[DFT-PBE] RbNbF₆ (rubidium hexafluoroniobate) (Cmcm, No. 63): magnetic moment = 0.00 μB per atom
[DFT-HSE06] Cu₂In₂S₆Si (Cc, No. 9): calculated VBM–CBM gap = 1.80 eV
[DFT-r2SCAN] Lu₆MnTl₂ (P6̄2m, No. 189): magnetic moment = 0.05 μB per atom
[DFT-r2SCAN] ThGe2 (I41/amd): calculated VBM–CBM gap = 0.00 eV
[r2SCAN+rVV10] BeCl₆CuRb₂ (P2₁/m, No. 11): volume per atom = 26.1 Å³ per atom
[r2SCAN+rVV10] SrAs3 (C2/m): theoretical density = 5.19 g/cm^3, decomposition energy (negative if stable) = -50 meV per atom, cohesive energy (E_coh) = 3.53 eV atom⁻¹, Fermi-level density of states = 0.06 per eV per atom
[r2SCAN0] Cl₄RbY (P2/c, No. 13): magnetic moment = 0.00 μB per atom
[DFT-r2SCAN] RhPtGe (Pnma): shear modulus μ = 56 GPa, elastic modulus (E) = 155 GPa
[PBEsol+DMFT at 600 K, paramagnetic] Br₆Hg₂Mn (P3̄1m, No. 162): maximum DMFT instantaneous local moment √⟨m_z²⟩ = 4.87 Bohr magnetons, max. long-lived local moment mz (DMFT, PM phase) = 4.9 Bohr magnetons, paramagnetic bandgap Eg calculated with DMFT = 2.0 eV
[DFT-HSE06] InLaO₅Si (C2/c, No. 15): calculated Eg (direct) = 5.65 eV, theoretical density = 5.68 g/cm^3, decomposition energy (negative if stable) = 45 meV per atom
[DFT-PBE] CuTi₃ (Pm3̄m, No. 221): magnetic moment = 0.00 μB per atom
[DFT-r2SCAN] B₃Ir₂Th (P6/mmm, No. 191): theoretical density = 13.48 g/cm^3, decomposition energy (negative if stable) = 765 meV per atom, cohesive energy (E_coh) = 6.45 eV atom⁻¹, Fermi-level density of states = 0.53 per eV per atom
[HSEsol] KAg2NbS4 (I-42m): calculated VBM–CBM gap = 1.50 eV
[DFT-PBEsol] F₆K₂MnNa (I4/mmm, No. 139): bandwidth W of the frontier d manifold = 1.37 eV, largest hopping integral in the frontier d bands = 0.024 eV, spread of the on-site energies of the frontier d orbitals = 1.23 eV
[r2SCAN+rVV10] Br₂Lu₂N (P3̄m1, No. 164): heat of formation = -1.95 eV atom⁻¹
[DFT-r2SCAN] Hf₃LuRh₂ (Fmm2, No. 42): heat of formation = -0.58 eV atom⁻¹
[DFT-r2SCAN] Sc2CCl2 (R-3m): volume per atom = 18.7 Å³ per atom
[DFT-r2SCAN] O₆W₂Zn (P2₁/c, No. 14), spin polarization neglected: theoretical density = 8.81 g/cm^3, cohesive energy (E_coh) = 5.84 eV atom⁻¹, Fermi-level density of states = 0.29 per eV per atom
[DFT-r2SCAN] Sc2Si3 (Pmma), no spin: theoretical density = 3.33 g/cm^3, cohesive energy (E_coh) = 5.03 eV atom⁻¹, Fermi-level density of states = 0.43 per eV per atom
[DFT-HSE06] Ag₃Au₂In₅Se₁₀ (Cm, No. 8): calculated Eg (direct) = 1.42 eV
[DFT-HSE06] LiNNi (P2₁/c, No. 14): calculated Eg (direct) = 1.52 eV
[r2SCAN+rVV10] K2Li3I5 (Immm): magnetic moment = 0.00 μB per atom
[DFT-HSE06] CsO₃Pa (Pm3̄m, No. 221): calculated Eg (direct) = 4.95 eV, theoretical density = 7.97 g/cm^3
[r2SCAN+rVV10] RhTeY (F4̄3m, No. 216): theoretical density = 7.81 g/cm^3, decomposition energy (negative if stable) = -51 meV per atom, cohesive energy (E_coh) = 5.47 eV atom⁻¹